Computed values

TASK on r²SCAN geometries gives tellurium-doped silicon (Fd-3m) with a substitutional dopant concentration of 7.7×10²⁰ cm⁻³ (1.56 at.%) (periodic array of neutral dopants, at the undoped r2SCAN lattice, no spin-orbit coupling) (remark: the same calculation in HSE06 missed its lab check) a calculated change in the gap between the host-like VBM and CBM on doping of -0.127 eV.